{"formula": "alpha-gallium nitride", "case": "silicon interstitial (Si(i))", "xc": "DD-RSH-CAM", "Si–N nearest-neighbour bond length for charge +4 [Å]": 1.71, "Si–N nearest-neighbour bond length for charge +2 [Å]": 1.80, "Si–N nearest-neighbour bond length for charge 0 [Å]": 1.63}